At the r²SCAN+U level, MgFeF4 (Cmmm) shows a Fe 3d orbital occupancy per atom of 6.1, a band center ε_3d − E_VBM of occupied Fe states of -3.43 eV, a F 2p orbital occupancy per atom of 5.8 and a band center ε_2p − E_VBM of occupied F states of -5.63 eV. According to r²SCAN, MgPtCuGa (F-43m) has a Ga 4p orbital occupancy per atom of 2.9 and a normalized first moment of the occupied Ga 4p projected density of states about EF of -3.92 eV. According to r²SCAN+U, NaCu3F6 (Cmmm) has a Cu 3d orbital occupancy per atom of 9.4, a normalized first moment of the occupied Cu 3d projected density of states about EF of -3.89 eV, a F 2p orbital occupancy per atom of 5.7 and a normalized first moment of the occupied F 2p projected density of states about EF of -5.85 eV. At the r²SCAN level, Au2CuAl (I-4m2) shows an Au 5d orbital occupancy per atom of 9.7, a normalized first moment of the occupied Au 5d projected density of states about EF of -5.39 eV, a Cu 3d orbital occupancy per atom of 9.8, a normalized first moment of the occupied Cu 3d projected density of states about EF of -2.81 eV, an Al 3p orbital occupancy per atom of 2.5 and a normalized first moment of the occupied Al 3p projected density of states about EF of -4.51 eV. According to r²SCAN, Ba2PtAgZn (P21/m) has a Ba 5p orbital occupancy per atom of 6.0, a normalized first moment of the occupied Ba 5p projected density of states about EF of -14.04 eV, a Pt 5d orbital occupancy per atom of 9.5, a normalized first moment of the occupied Pt 5d projected density of states about EF of -2.83 eV, an Ag 4d orbital occupancy per atom of 9.9 and a normalized first moment of the occupied Ag 4d projected density of states about EF of -4.91 eV. According to r²SCAN, Sr8Mg2Ag (C2/m) has an Ag 4d orbital occupancy per atom of 9.9 and a normalized first moment of the occupied Ag 4d projected density of states about EF of -4.78 eV. According to r²SCAN, Ta3W13 (Amm2) has a Ta 5d orbital occupancy per atom of 4.0, a normalized first moment of the occupied Ta 5d projected density of states about EF of -2.57 eV, a W 5d orbital occupancy per atom of 4.9 and a normalized first moment of the occupied W 5d projected density of states about EF of -2.86 eV. According to r²SCAN, Pb4Ti3TeO13 (R3m) has a Pb 6s orbital occupancy per atom of 1.8, a band center ε_6s − E_VBM of occupied Pb states of -5.55 eV, a Pb 6p orbital occupancy per atom of 1.0, a band center ε_6p − E_VBM of occupied Pb states of -3.27 eV, a Ti 3d orbital occupancy per atom of 1.9 and a band center ε_3d − E_VBM of occupied Ti states of -3.05 eV.